Simulation summary

Task: estimate the DFT-r2SCAN result for Sc2S3 in R-3c (remark: without LO-TO splitting).
Answer: top zone-centre optical mode 349 cm-1

Q: What does MACE-MPA-0 (machine-learned potential) give for K₂Cs₂OIBr in I4mm, No. 107 (remark: without LO-TO splitting)?
A: The top zone-centre optical mode is 243 cm-1.